DFT results

| Crystal | Symmetry | Case | Method | Work function [eV] |
|---|---|---|---|---|
| tetragonal BaPt2As2(100) surface | P4/nmm | - | DFT (r2SCAN) | 3.65 |
| La2ThBi3 | I4/mmm | (110) surface | r2SCAN+rVV10 | 3.34 |
| orthorhombic CaRhSi(101) surface | Pnma | - | DFT (r2SCAN) | 2.44 |
| orthorhombic molybdenum diphosphide(010) surface | Cmc21 | - | DFT (r2SCAN) | 4.88 |
| hexagonal lithium borocarbide(0001) surface | P63/mmc | - | DFT (r2SCAN) | 1.52 |
| cubic LuGa3(111) surface | Pm-3m | - | DFT-PBE | 4.09 |
| monoclinic MgAu8(001) surface | C2/m | same orientation, cut at a different position | DFT (r2SCAN) | 5.22 |
| tetragonal CrBe(110) surface | P4/mmm | spin-unpolarized | DFT-PBE | 4.10 |